First-principles data

Si(111) terminated with one F per outermost Si atom, etch step (*Si)3SiF + ClF(g) → (*Si)2SiF2 + *SiCl (ClF breaking the Si-Si back bond), surface area of 1.15 nm² per cell / r2SCAN+rVV10 (remark: a ligand bridges two atoms, which the equation doesn't show; other bonds change too) / zero-point contribution to the reaction energy, referenced to the separated reactants and taken to the product 0.04 eV